cyclo[CH(SiH3)CHCHCHCH]* on Mo/Si-terminated MoSi2 (110) (tetragonal phase) by rev-vdW-DF2 (remark: some starts fell apart, so it may be short-lived) -> ΔZPE_ads -0.03 eV, net QTAIM charge on the adsorbate -1.63 e, ΔWF on adsorption, 1.25 nm² per adsorbate -0.15 eV, top harmonic vibrational frequency of the adsorbed species 3071 cm⁻¹
H2O adsorbed on Al-terminated NiAl(100) by rev-vdW-DF2 -> ΔZPE_ads 0.07 eV, net QTAIM charge on the adsorbate -0.16 e, ΔWF on adsorption, 1.0 nm² per adsorbate -0.39 eV, top harmonic vibrational frequency of the adsorbed species 3436 cm⁻¹
Al(iPr-amd)I2 adsorbed on Al/Cu-terminated η2-CuAl(001) (axes b < c < a), iPr-amd: N,N'-diisopropylacetamidinate by rev-vdW-DF2 (remark: some starts fell apart, so it may be short-lived) -> ΔZPE_ads 0.02 eV, net QTAIM charge on the adsorbate -0.55 e, ΔWF on adsorption, 1.48 nm² per adsorbate -0.67 eV, top harmonic vibrational frequency of the adsorbed species 3099 cm⁻¹
CH3CHCHC(CH3)O adsorbed on the Al/Ru-terminated RuAl(110) surface by rev-vdW-DF2 -> ΔZPE_ads 0.02 eV, net QTAIM charge on the adsorbate -0.92 e, ΔWF on adsorption, 1.01 nm² per adsorbate -0.64 eV, top harmonic vibrational frequency of the adsorbed species 3030 cm⁻¹
AlClF2* on Al-terminated D0₂₃ (tI16) ZrAl3(110) by rev-vdW-DF2 -> ΔZPE_ads 0.01 eV, net QTAIM charge on the adsorbate -1.23 e, ΔWF on adsorption, 1.47 nm² per adsorbate 0.50 eV, top harmonic vibrational frequency of the adsorbed species 513 cm⁻¹
Al(iPr-amd)Cl2 adsorbed on Al/Cu-terminated θ-CuAl2(101), iPr-amd: N,N'-diisopropylacetamidinate by rev-vdW-DF2 -> ΔZPE_ads 0.01 eV, net QTAIM charge on the adsorbate -0.47 e, ΔWF on adsorption, 1.88 nm² per adsorbate -0.52 eV, top harmonic vibrational frequency of the adsorbed species 3068 cm⁻¹
BF3 on Rh(100) by rev-vdW-DF2 -> ΔZPE_ads 0.01 eV, net QTAIM charge on the adsorbate -0.07 e, ΔWF on adsorption, 1.16 nm² per adsorbate -0.04 eV, top harmonic vibrational frequency of the adsorbed species 1386 cm⁻¹